Computed values

At the HSE06 ΔSCF on r2SCAN geometries level, the complex formed by a Mg-for-Hf substitution and a Ta-for-Hf substitution in ordered Hf$_{0.5}$Zr$_{0.5}$O$_2$ [Pc] (polar orthorhombic phase, Hf and Zr in alternate (001) planes, charge -1, atom: Mg with 7 O at 2.05 to 2.49 Å, part of the defect) (remark: such values missed their lab check, which had only other elements; the frozen core may make Mg's shifts 10 to 20% too large) shows a Mg 2p XPS chemical shift vs. Mg on the Hf site (q = -2) of 0.23 eV.